DFT results

* WIr₃, slab model of the (100) surface, thickness ≈ 9 Å, indexed as {0001} in the underlying hexagonal cell, Rh substituted for the outermost Ir: hybrid DFT (HSE06) calculated Eg 0.00 eV
* D022 MoNi₃(100) slab, 7.1 Å slab: vdW-DF3-opt2 E_vac − EF 5.07 eV
* Ti2NbSi2 in P4/mbm, Zr substituting for Ti, 1 in 12: DFT (r2SCAN) lattice parameter a 6.716 angstrom, lattice parameter c 3.450 angstrom, mean distance between the dopant and its 6 nearest neighbours 2.696 angstrom, volumetric strain based on volume per atom 1.427 %
* CaSnSe₂ in P4/mmm, no. 123: DFT (r2SCAN) polycrystalline shear modulus in the Voigt-Reuss-Hill approximation 30.41 GPa, VRH-averaged elastic modulus E 76.55 GPa, single-crystal elastic constant C11 95.46 GPa, single-crystal elastic constant C12 46.59 GPa, single-crystal elastic constant C13 16.83 GPa, single-crystal elastic constant C33 124.2 GPa